Simulation summary

Q: What does HSE06 give for AlCrO<sub>3</sub> (aluminum chromium oxide) (space group R3c, No. 161)?
A: The calculated E<sub>g</sub> (direct) is 4.79 eV, the D<sub>calc</sub> is 4.65 g/cm³ and the energy relative to competing phases is 18 meV atom⁻¹.

Q: What does r2SCAN give for SrHgTe<sub>2</sub> (strontium mercury telluride) (space group Pnnm, No. 58)?
A: The bulk modulus K is 21 GPa.

Task: estimate the PBEsol result for B5 Ge1 Si1 (space group C2, No. 5).
Answer: D<sub>calc</sub> 3.44 g/cm³ and energy relative to competing phases 48 meV atom⁻¹

Task: estimate the r2SCAN+U result for BeNiP2O7 (space group C2).
Answer: formation energy from the elements -2.25 eV atom⁻¹

Task: estimate the r2SCAN result for Bi1 F3 In2 O3 (space group Pca2<sub>1</sub>, No. 29).
Answer: cell volume per atom 13.4 Å3/atom

Task: estimate the PBEsol result for intermetallic CaRh<sub>3</sub>Ga<sub>2</sub> (space group P6/mmm, No. 191).
Answer: net magnetic moment μ 0.00 Bohr magnetons per atom

Q: What does r2SCAN give for Al1 Ge1 Si4 Ti3 (space group I4<sub>1</sub>/amd, No. 141)?
A: The D<sub>calc</sub> is 4.47 g/cm³, the energy relative to competing phases is 13 meV atom⁻¹, the cohesion energy is 5.00 eV atom⁻¹ and the electronic DOS g(E<sub>F</sub>) is 0.27 per eV per atom.

Q: What does HSE06 give for ilmenite-type calcium stannate?
A: The formation energy from the elements is -2.30 eV atom⁻¹.

Q: What does r2SCAN give for the (0001) surface plane of Sc<sub>3</sub>Ti<sub>2</sub>Ge<sub>3</sub> (scandium titanium germanide) (space group P6<sub>3</sub>/mcm, No. 193) (remark: on (0001), next to Ti)?
A: The kinetic barrier to dissociative adsorption of CH<sub>4</sub> gas with the r2SCAN meta-GGA is 0.44 eV, the r2SCAN activation energy for dissociation of adsorbed CH<sub>4</sub> is 0.80 eV and the TS energy for CH<sub>4</sub> bond scission calculated with the r2SCAN meta-GGA is 0.44 eV.

Q: What does HSEsol give for YBiSc2(BO3)4 (space group P1)?
A: The formation energy from the elements is -2.92 eV atom⁻¹.

Task: estimate the r2SCAN result for the (10-11) surface of Ir3Si2 (space group P-3m1).
Answer: specific surface energy 2.15 J/m2

Task: estimate the r2SCAN result for K3W4O12 (space group Im-3m).
Answer: bulk modulus K 234 GPa

Q: What does derived from HSE06, and from the study of doping limits (r2SCAN, against HSE06's band edges) give for InAlSe<sub>3</sub> (indium aluminum selenide) (space group Cc, No. 9)?
A: The energy difference between the n-type and p-type doping limits is 2.04 eV.

Q: What does the study of a defect (r2SCAN, against HSE06's band edges) give for P on S's site in Li3Mg2Zn7In3Se2S13 (space group P1)?
A: The formation energy of the defect with the Fermi level at mid-gap, under growth conditions that favour it is 0.35 eV.

Q: What does r2SCAN give for Ge1 In4 S4 (space group Pa-3, No. 205)?
A: The D<sub>calc</sub> is 4.71 g/cm³, the energy relative to competing phases is -16 meV atom⁻¹ and the cohesion energy is 3.45 eV atom⁻¹.

Task: estimate the r2SCAN result for the (110) surface of Nb2Mo2O11 (space group Pmn21).
Answer: specific surface energy 0.65 J/m2